r2SCAN+U gives Fe₄MnF₁₅ (space group C2, No. 5) a max. AM spin splitting of 0.26 eV and an average altermagnetic spin splitting of 0.100 eV.
r²SCAN predicts that beta-V₂Cu₃O₈ has a max. AM spin splitting of 0.16 eV, an average altermagnetic spin splitting of 0.023 eV and an energy of the lowest non-altermagnetic order relative to the lowest altermagnetic order of 0.1 meV per magnetic atom.
r2SCAN+U gives CoCrO(PO4) (space group Pnma) a max. AM spin splitting of 0.15 eV, an average altermagnetic spin splitting of 0.016 eV and an energy of the lowest non-altermagnetic order relative to the lowest altermagnetic order of 0.7 meV per magnetic atom.
r2SCAN+U gives CrKCl₃ (space group Cc, No. 9) a max. AM spin splitting of 0.16 eV, an average altermagnetic spin splitting of 0.060 eV and an energy of the lowest non-altermagnetic order relative to the lowest altermagnetic order of 11.5 meV per magnetic atom.
r2SCAN+rVV10 gives Mn₂NaSbTe (space group I4₁md, No. 109) a max. AM spin splitting of 0.58 eV, an average altermagnetic spin splitting of 0.224 eV and an energy of the lowest non-altermagnetic order relative to the lowest altermagnetic order of 1.1 meV per magnetic atom.
r²SCAN gives Mn₂KH₅ (space group I222, No. 23) a max. AM spin splitting of 0.32 eV, an average altermagnetic spin splitting of 0.099 eV and an energy of the lowest non-altermagnetic order relative to the lowest altermagnetic order of 4.3 meV per magnetic atom.
r2SCAN+U+rVV10 gives MnO2 (space group Pbcn) a max. AM spin splitting of 0.32 eV, an average altermagnetic spin splitting of 0.053 eV and an energy of the lowest non-altermagnetic order relative to the lowest altermagnetic order of 0.0 meV per magnetic atom.
r²SCAN gives RuPr₂NaO₆ (space group P2₁/c, No. 14) a max. AM spin splitting of 0.13 eV, an average altermagnetic spin splitting of 0.021 eV and an energy of the lowest non-altermagnetic order relative to the lowest altermagnetic order of 0.3 meV per magnetic atom.
r²SCAN predicts that beta-Fe₂O₅P (space group I4₁/amd, No. 141) has a max. AM spin splitting of 0.54 eV, an average altermagnetic spin splitting of 0.198 eV and an energy of the lowest non-altermagnetic order relative to the lowest altermagnetic order of 40.0 meV per magnetic atom.
r²SCAN gives RuNaO₂F₂ (space group I4₁md, No. 109) a max. AM spin splitting of 0.88 eV, an average altermagnetic spin splitting of 0.151 eV and an energy of the lowest non-altermagnetic order relative to the lowest altermagnetic order of 177.9 meV per magnetic atom.
r2SCAN+rVV10 predicts that MnMgSe₂ (space group Pna2₁, No. 33) has a max. AM spin splitting of 0.05 eV, an average altermagnetic spin splitting of 0.008 eV and an energy of the lowest non-altermagnetic order relative to the lowest altermagnetic order of 15.4 meV per magnetic atom.
r²SCAN predicts that NiLi₃O₃ (space group P4₂/mnm, No. 136) has a max. AM spin splitting of 0.10 eV, an average altermagnetic spin splitting of 0.011 eV and an energy of the lowest non-altermagnetic order relative to the lowest altermagnetic order of 0.0 meV per magnetic atom.
r2SCAN+U predicts that V₂LiF₅ (space group I4₁/amd, No. 141) has a max. AM spin splitting of 0.15 eV, an average altermagnetic spin splitting of 0.028 eV and an energy of the lowest non-altermagnetic order relative to the lowest altermagnetic order of 0.0 meV per magnetic atom.
r2SCAN+U+rVV10 gives CrNi₂O₅ (space group I4₁/amd, No. 141) a max. AM spin splitting of 0.32 eV, an average altermagnetic spin splitting of 0.070 eV and an energy of the lowest non-altermagnetic order relative to the lowest altermagnetic order of 23.9 meV per magnetic atom.
r2SCAN+U gives Ni2O(SO4) (space group I41/amd) a max. AM spin splitting of 0.54 eV, an average altermagnetic spin splitting of 0.116 eV and an energy of the lowest non-altermagnetic order relative to the lowest altermagnetic order of 0.8 meV per magnetic atom.
r2SCAN+rVV10 predicts that MnCsPO₄ (space group Pna2₁, No. 33) has a max. AM spin splitting of 0.08 eV, an average altermagnetic spin splitting of 0.010 eV and an energy of the lowest non-altermagnetic order relative to the lowest altermagnetic order of 0.1 meV per magnetic atom.